reduced-density amorphous InGaZnO₄ (ρ = 5.53 g cm⁻³), Zn atom (neighbours O at 1.93, 1.98, 2.06 and 2.13 Å; nearest metal Zn at 2.80 Å; 3.3 Å from the defect) at interstitial H (charge +1; as a hydroxyl; nearest metals In at 2.5 Å, Zn at 2.6 Å, Zn at 2.8 Å, Ga at 2.9 Å and Zn at 3.2 Å) by LAK on r2SCAN geometries (remark: such values missed their lab check; a learned potential made the glass) → quadrupole coupling C_Q of ⁶⁷Zn 34.0 MHz, field-gradient asymmetry η 0.51